{"compound": "ZnTi3N2(10-10) surface", "space_group": "P63/mmc, #194", "method": "r2SCAN", "work function [eV]": 3.34}
{"compound": "Rh3B(021) surface", "space_group": "Pnma, #62", "method": "r2SCAN", "work function [eV]": 5.03}
{"compound": "Nb6AlSn(211) surface", "space_group": "Pm-3, #200", "method": "r2SCAN", "work function [eV]": 3.91}
{"compound": "tetragonal tantalum metal(110) surface", "space_group": "P42/mnm, #136", "experiment": "Ta (bcc, Im-3m): work function = 4.8 eV (single crystal, (110) face, thermionic emission)", "method": "r2SCAN", "work function [eV]": 4.20}
{"compound": "Cs6PdSn2(0001) surface", "space_group": "R-3m, #166", "method": "r2SCAN", "work function [eV]": 1.61}
{"compound": "Ca4OsN4(102) surface", "space_group": "P-1, #2", "method": "r2SCAN", "work function [eV]": 2.45}
{"compound": "Y3Se2(100) surface", "space_group": "Pnma, #62", "method": "r2SCAN", "work function [eV]": 3.21}
{"compound": "Sc2Ti3Si4(11-3) surface", "space_group": "P21/c, #14", "method": "r2SCAN", "work function [eV]": 3.80}
{"compound": "HfTiAl(10-13) surface", "space_group": "P63/mmc, #194", "method": "r2SCAN", "work function [eV]": 3.84}
{"compound": "antiperovskite La3AlN(211) surface", "space_group": "Pm-3m, #221", "method": "r2SCAN", "work function [eV]": 2.52}
{"compound": "Y3In5(010) surface", "space_group": "Cmcm, #63", "method": "r2SCAN", "work function [eV]": 4.06}
{"compound": "BaPtBi(11-22) surface", "space_group": "P-6m2, #187", "method": "r²SCAN+rVV10", "work function [eV]": 2.89}
{"compound": "Ni3Pt2", "space_group": "P-1", "system": "(101) surface", "method": "r2SCAN", "work function [eV]": 4.72}
{"compound": "Cu2SnSe2S(310) surface", "space_group": "Cmc21, #36", "method": "r2SCAN", "work function [eV]": 5.18}
{"compound": "Hf11N12(1-20) surface", "space_group": "P-1, #2", "method": "r2SCAN", "work function [eV]": 2.46}
{"compound": "PaHfTc2(100) surface", "space_group": "Fm-3m, #225", "method": "r²SCAN+rVV10", "work function [eV]": 3.80}
{"compound": "Pd7Au4Cd(-121) surface", "space_group": "P-1, #2", "method": "RPBE", "work function [eV]": 4.95}
{"compound": "KAu2Zn2(105) surface", "space_group": "I4/mmm, #139", "method": "r²SCAN+rVV10", "work function [eV]": 3.27}
{"compound": "HoRh4Si2", "space_group": "Pnma", "system": "(410) surface", "method": "r2SCAN", "work function [eV]": 4.35}
{"compound": "MnGa4(211) surface", "space_group": "Im-3m, #229", "method": "r2SCAN", "work function [eV]": 4.36}
{"compound": "V2Ru3Si(010) surface", "space_group": "Cmmm, #65", "method": "r2SCAN", "work function [eV]": 4.44}
{"compound": "GdCd3(21-30) surface", "space_group": "P63/mmc, #194", "method": "r2SCAN", "work function [eV]": 4.00}
{"compound": "USbAs(110) surface", "space_group": "P4/nmm, #129", "method": "r²SCAN+rVV10", "work function [eV]": 4.32}
{"compound": "ScPd5(10-11) surface", "space_group": "P6/mmm, #191", "method": "r2SCAN", "work function [eV]": 4.35}